Simulation summary

Within HSE, NaCl-type barium polonide is found to have a theoretical least direct gap of 2.54 eV.

strontium nitride chloride (Sr2NCl) [R-3m, no. 166] was studied in an independent-particle absorption spectrum (r²SCAN, shifted to HSE06's gap), where its birefringence at 589 nm equals 0.004, its refractive index at 589 nm equals 2.15 and its theoretical height of the onset of absorption above the band gap equals 0.02 eV.

O4SnTi [Cmm2, no. 35] was studied in HSE, where its theoretical least direct gap equals 3.61 eV.

AuI3Tl4 [Im-3m, no. 229] was studied in r²SCAN+rVV10, where its volume equals 33.8 Å³ per atom.

Within r²SCAN+rVV10, aluminum oxychloride (AlOCl) [Pca21, no. 29] is found to have a net moment of 0.00 μB per atom.

Within HSE, sodium peroxide (Na2O2) [P-62m, no. 189] is found to have an energy of formation of -1.06 eV per atom. In the lab, it shows a formation enthalpy of -511.7 kJ/mol (298 K).

LuZnPO [R-3m] was studied in HSE, where its theoretical least direct gap equals 1.82 eV.

Within r²SCAN, O5Sb4 [P3m1, no. 156] is found to have a theoretical band gap of 2.48 eV.